Simulation summary

Q: What does hybrid DFT (HSE06) give for B on C's site next to P on Si's site in 4H-SiC (P63mc) (4H polytype, charge +1, spin 1/2, on the quasi-cubic site of C and the quasi-cubic site of Si, about C1 symmetry, nucleus: P with 3 C at 1.82 Å and 1 B at 1.87 Å, part of the defect, 1.87 Å from the atom with the most spin) (remark: the isotropic part lacks core polarization)?
A: The ³¹P Fermi contact hyperfine constant is -43.8 MHz and the anisotropic part of the ³¹P hyperfine tensor, (A∥ − a_iso)/2 is -1.34 MHz.

Q: What does hybrid DFT (HSE06) give for Si_P in GaP (charge 0, spin 1/2, about Cs symmetry, nucleus: P with 4 Ga at 2.35 to 2.38 Å, 3.84 Å from the atom with the most spin) (remark: probably depends on the cell's size; sensitive to the k-mesh; the isotropic part lacks core polarization)?
A: The ³¹P Fermi contact hyperfine constant is 12.4 MHz and the anisotropic part of the ³¹P hyperfine tensor, (A∥ − a_iso)/2 is 11.8 MHz.